First-principles data

1. intermetallic Al2Ca [Fd-3m], Al_i, Al-Al dumbbell on Al's site, lowest such form found: RPBE + dilute-defect thermodynamics with r2SCAN vibrations (remark: not checked against measurements) log10 ceq (per lattice site) at 400 °C, stoichiometric composition -18.2, log10 of the equilibrium defect concentration per lattice site at 400 °C with 0.2 at.% excess Al -16.3, log10 of the equilibrium defect concentration per lattice site at 400 °C with 0.2 at.% excess Ca -20.6
2. hafnium silicide (HfSi) [Pnma], Hf_i, Hf-Hf dumbbell on Hf's site, lowest such form found: PBEsol + dilute-defect thermodynamics with r2SCAN vibrations (remark: not checked against measurements) log10 ceq (per lattice site) at 400 °C, stoichiometric composition -63.6, log10 of the equilibrium defect concentration per lattice site at 400 °C with 0.2 at.% excess Hf -48.9, log10 of the equilibrium defect concentration per lattice site at 400 °C with 0.2 at.% excess Si -72.5
3. hafnium silicide (Hf2Si) [I4/mcm], Vac_Hf: r2SCAN + dilute-defect thermodynamics with r2SCAN vibrations (remark: this method missed its lab check on diffusion in compounds) log10 ceq (per lattice site) at 400 °C, stoichiometric composition -28.8, log10 of the equilibrium defect concentration per lattice site at 400 °C with 0.2 at.% excess Hf -36.9, log10 of the equilibrium defect concentration per lattice site at 400 °C with 0.2 at.% excess Si -23.3
4. Al5Mo [R-3c], Al vacancy, site of multiplicity 18 and symmetry .2: PBEsol + dilute-defect thermodynamics with r2SCAN vibrations (remark: the same calculation in r2SCAN missed its lab check on diffusion in compounds) log10 ceq (per lattice site) at 400 °C, stoichiometric composition -6.3, log10 of the equilibrium defect concentration per lattice site at 400 °C with 0.2 at.% excess Al -7.0, log10 of the equilibrium defect concentration per lattice site at 400 °C with 0.2 at.% excess Mo -4.3
5. cobalt silicide (CoSi) [P213], Si_Co: r2SCAN + dilute-defect thermodynamics with r2SCAN vibrations (remark: not checked against measurements; the vibrations' electronic state is unsure) log10 ceq (per lattice site) at 400 °C, stoichiometric composition -25.8, log10 of the equilibrium defect concentration per lattice site at 400 °C with 0.2 at.% excess Co -31.1, log10 of the equilibrium defect concentration per lattice site at 400 °C with 0.2 at.% excess Si -15.2
6. intermetallic Al8Mo3 [C2/m], Vac_Al, site of multiplicity 4 and symmetry m, lowest such form found, cell with β = 101°: r2SCAN + dilute-defect thermodynamics with r2SCAN vibrations (remark: this method missed its lab check on diffusion in compounds; uses lower magnetic states in which it wasn't relaxed) log10 ceq (per lattice site) at 400 °C, stoichiometric composition -15.6, log10 of the equilibrium defect concentration per lattice site at 400 °C with 0.2 at.% excess Al -18.8, log10 of the equilibrium defect concentration per lattice site at 400 °C with 0.2 at.% excess Mo -12.6
7. AuAl [P21/m], interstitial Al, in an open site, not as a dumbbell, lowest such form found, cell with β = 92°: PBEsol + dilute-defect thermodynamics with r2SCAN vibrations (remark: not checked against measurements) log10 ceq (per lattice site) at 400 °C, stoichiometric composition -13.1, log10 of the equilibrium defect concentration per lattice site at 400 °C with 0.2 at.% excess Al -11.0, log10 of the equilibrium defect concentration per lattice site at 400 °C with 0.2 at.% excess Au -15.2
8. intermetallic Al3Hf [I4/mmm], Al_Hf, D022 structure: RPBE + dilute-defect thermodynamics with r2SCAN vibrations (remark: not checked against measurements) log10 ceq (per lattice site) at 400 °C, stoichiometric composition -13.0, log10 of the equilibrium defect concentration per lattice site at 400 °C with 0.2 at.% excess Al -2.7, log10 of the equilibrium defect concentration per lattice site at 400 °C with 0.2 at.% excess Hf -18.5
9. LuSi [Cmcm], Lu on Si's site paired with interstitial Si, lowest such form found: RPBE + dilute-defect thermodynamics with r2SCAN vibrations (remark: not checked against measurements) log10 ceq (per lattice site) at 400 °C, stoichiometric composition -43.8, log10 of the equilibrium defect concentration per lattice site at 400 °C with 0.2 at.% excess Lu -33.0, log10 of the equilibrium defect concentration per lattice site at 400 °C with 0.2 at.% excess Si -50.7
10. intermetallic Al2Ti [Cmmm], Vac_Al, site of multiplicity 4 and symmetry m2m, with the a axis shorter than b: r2SCAN + dilute-defect thermodynamics with r2SCAN vibrations (remark: this method missed its lab check on diffusion in compounds; uses lower magnetic states in which it wasn't relaxed) log10 ceq (per lattice site) at 400 °C, stoichiometric composition -17.6, log10 of the equilibrium defect concentration per lattice site at 400 °C with 0.2 at.% excess Al -19.5, log10 of the equilibrium defect concentration per lattice site at 400 °C with 0.2 at.% excess Ti -15.7
11. lanthanum silicide (LaSi2) [I41/amd], La_Si: RPBE + dilute-defect thermodynamics with r2SCAN vibrations (remark: not checked against measurements) log10 ceq (per lattice site) at 400 °C, stoichiometric composition -37.9, log10 of the equilibrium defect concentration per lattice site at 400 °C with 0.2 at.% excess La -27.9, log10 of the equilibrium defect concentration per lattice site at 400 °C with 0.2 at.% excess Si -42.6
12. intermetallic HfAl [Cmcm], Al_Hf: PBEsol + dilute-defect thermodynamics with r2SCAN vibrations (remark: not checked against measurements) log10 ceq (per lattice site) at 400 °C, stoichiometric composition -8.3, log10 of the equilibrium defect concentration per lattice site at 400 °C with 0.2 at.% excess Al -2.7, log10 of the equilibrium defect concentration per lattice site at 400 °C with 0.2 at.% excess Hf -14.0